Simulation summary

We ran r²SCAN on InP (#186) (wurtzite structure, in shear on (10-10) along [-12-10], other stresses relaxed) and found that its distance between the In-P neighbours that the load stretches most (at 0% shear strain) is 2.555 Å, its distance between the In-P neighbours that the load stretches most (at 1.4% shear strain) is 2.559 Å, its distance between the In-P neighbours that the load stretches most (at 3.5% shear strain) is 2.565 Å, its distance between the In-P neighbours that the load stretches most (at 7% shear strain) is 2.575 Å, its distance between the In-P neighbours that the load stretches most (at 10.5% shear strain) is 2.585 Å and its distance between the In-P neighbours that the load stretches most (at 14% shear strain) is 2.598 Å.